Calculated properties

1. scheelite-type CaMoO4 (I41/a, No. 88): DFT (r2SCAN) lattice constant a 5.236 Å, lattice constant c 11.39 Å, density 4.253 g/cm³, mean distance to the nearest neighbour 1.891 Å, mean distance from Ca to its 8 nearest neighbours 2.458 Å [lab value: a = 5.23, c = 11.44 Å, density 4.34 g/cm³ (powellite, average specific gravity of natural samples)]